Calculations on gaseous FeF(CO)2 (name: dicarbonylfluoroiron) with ωB97M-V//ωB97X-D3(BJ) (remark: not checked against measurements; a ground state's spin is unsure) yield an ionisation energy (vertical) of 8.08 eV and an adiabatic ionization energy of 7.47 eV.
Calculations on a Zn atom (neighbours O at 1.89, 2.00, 2.00 and 2.04 Å; H at 1.95 Å; nearest metal Zn at 2.96 Å; 1.95 Å from the defect) at interstitial H (charge 0; as H on metal; nearest metals Zn at 1.7 Å, Zn at 2.0 Å, In at 3.1 Å, Ga at 3.1 Å and Zn at 3.3 Å) in amorphous mixed oxide of indium, gallium and zinc in the atomic proportions 2:1:2 with LAK on r2SCAN geometries (remark: a learned potential made the glass; the structure isn't a minimum in HSE06; this form is never the stable one in HSE06) yield a s-orbital spin population in the atom's PAW sphere of -0.007 electrons, a p-orbital spin population in the atom's PAW sphere of -0.004 electrons and a d-projected spin population within the atomic PAW sphere of 0.043 electrons.
Calculations on the gas-phase reaction TiCl3(NEt2) → TiCl3 + NEt2 with a collision-limit estimate on ωB97M-V//PBE0-D3(BJ) (remark: not checked against measurements; unsure, as CCSD(T) disagrees) yield an upper bound on log10(k∞/s⁻¹) at 200 °C of -11.5, an upper bound on log10(k∞/s⁻¹) at 300 °C of -6.2 and an upper bound on log10(k∞/s⁻¹) at 400 °C of -2.4.
With DFT (r2SCAN), we obtain for the Σ51 (551)[1-10] symmetric tilt grain boundary in fcc Cu a largest interstitial void radius, measured to the nearest nucleus of 2.00 Å.
Calculations on WF₆ on an amorphous SiO₂ surface with an Si-CH₃ density of 4.1 nm⁻² (not dissociated, surface concentration 0.69E14 cm-2) with r2SCAN+rVV10 (remark: one small patch, and a learned potential made the glass) yield a d_min(W_ads···H_surf), nonbonded of 3.41 Å and a largest change in W-F bond length on adsorption of 0.008 Å.
Calculations on the reaction Cl* + H* → HCl(g) (recombinative desorption) with one atom from each of two neighbouring top atoms that aren't dimerised (SiH-Cl and SiH-H) on otherwise H-passivated Si(001) 2×1 strained +3.0% in plane (surface cell area 2.51 nm²) with r2SCAN+rVV10 yield a ΔZPE‡ of -0.09 eV and a difference in zero-point energy between the separated products and the reactant state (products minus reactant) of -0.07 eV.
Calculations on N⁺ production in the gas phase through e⁻ + NH → N⁺ + H + 2e⁻ with B2GP-PLYP-D3(BJ)//ωB97X-D3(BJ) (remark: not checked against measurements) yield a 0 K thermochemical limit for the reaction of 17.85 eV.
With LC-ωPBE-D3(BJ)/SMD//B3LYP-D4 with no outer waters, we obtain for the aqueous conversion of [Cu(H2NSO3)(H2O)5]⁺ (octahedral, doublet, ligand bound by 1 amide N) to [Cu(H2NSO3)(H2O)4]⁺ (square pyramidal, doublet, ligand bound by 1 amide N) (balanced by liquid water; ligand, in any protonation state: sulfamate) (remark: not checked against measurements) a standard free energy change ΔG° at 25 °C of 0.3 kJ/mol.
Calculations on an O atom (bonded to 3 In; to 4 In without the defect; 3.33 Å from the defect) at an O vacancy (charge 0; the missing O was bonded to 3 In and 1 Ga; nearest metals In at 1.3 Å, Ga at 2.0 Å, In at 2.4 Å, In at 2.5 Å and Zn at 3.1 Å) in amorphous In-Ga-Zn oxide (In:Ga:Zn = 1:2:1) with DFT (r2SCAN) (remark: such values missed their lab check; a learned potential made the glass) yield a ¹⁷O quadrupole coupling constant (C_Q) of 4.76 MHz and an electric-field-gradient (EFG) asymmetry η of 0.16.
With PBE0-D3(BJ), we obtain for gaseous MoO2(OEt)2 a molecular dipole moment of 4.00 D, a HOMO energy level of -8.61 eV, a computed HOMO-LUMO separation of 6.84 eV, a zero-point vibrational energy (ZPVE) of 386.9 kJ/mol, a S⦵(298 K) of 462 J/(mol K) and a strongest IR band position (harmonic) of 1124 cm^-1.
With PBEsol + harmonic transition-state theory on rescaled r2SCAN geometries and vibrations, we obtain for O diffusing interstitially in IrSi in Pnma (along [010], the fastest diffusion direction, p(H₂O) = p(H₂) = 1 bar, assuming a dilute solution and no compound formation) (remark: not checked against measurements; one hop wasn't confirmed by a DFT saddle, so a barrier may be higher) a log₁₀ of the permeability Φ (atoms m⁻¹ s⁻¹) at 100 °C of -17.1, a log₁₀ of the permeability Φ (atoms m⁻¹ s⁻¹) at 400 °C of -0.7 and a log₁₀ of the permeability Φ (atoms m⁻¹ s⁻¹) at 800 °C of 7.1.
Calculations on an unsupported 8-cation-layer ZrO₂ (011) slab cleaved from the monoclinic P21/c phase (2 F in place of one O, substitution density 1 per 38 Å² on each surface) with r2SCAN+rVV10 (remark: not checked against measurements) yield a surface relaxation of the metal-layer spacing d_1,2 compared with the bulk crystal (first layer outermost, mean of both surfaces) of -7.3 %, a surface relaxation of the metal-layer spacing d_2,3 compared with the bulk crystal (first layer outermost, mean of both surfaces) of 2.8 %, a surface relaxation of the metal-layer spacing d_3,4 compared with the bulk crystal (first layer outermost, mean of both surfaces) of -1.1 % and a surface relaxation of the metal-layer spacing d_4,5 compared with the bulk crystal (first layer outermost, mean of both surfaces) of 0.8 %.